Calculated properties

Mn4InO8 in #186 was studied in PBE+U, where its ΔEf equals -1.91 eV atom⁻¹.

InGaAlN3 in #8 was studied in DFT (LDA), where its ΔEf equals -0.90 eV atom⁻¹.